DFT results

Formula; Symmetry; Case; Method; Remark; Result
tetragonal AuCu2Zn; I4/mmm, no. 139; -; PET-MAD-S 1.6 (machine-learned potential); -; ΔHf -0.12 eV/atom
trigonal Ca2PbI6; P-31m, no. 162; 2D form, 2 layers; HSE06+D3; -; electron effective mass 0.68 m_0
Ge3O4; Pbam; (010) surface, 20.9 Å film; r²SCAN; -; surface energy σ 0.43 J m-2
cubic V6PdSb; Pm-3, no. 200; substitutional Pt impurity at the Pd site, 1 in 4; PET-OMat-S (machine-learned potential); -; substitution energy E_sub -1.31 eV
tetragonal Be12Fe; I4/mmm, no. 139; substitutional Ti impurity at the Fe site, 1 in 4; HSE; doubtful; substitution energy E_sub -5.71 eV
trigonal Sc2Se3; P-3m1, no. 164; 2D form, 2 layers; r2SCAN+D3(BJ); -; E_vac − E_VBM 6.65 eV
Ca2Ir2In; -; thin film exposing the (100) face, about 10 Å thick (on the ordered crystal's own axes), with Y for the outermost Ca; GAM; -; vacuum work function 3.33 eV
monoclinic Ba2YB2O6Cl; P21/m, no. 11; -; HSEsol; -; "calculated largest eigenvalue gap in the neighborhood of the Fermi level 5.678 eV; calculated energy separation between the highest filled and lowest empty states 5.678 eV"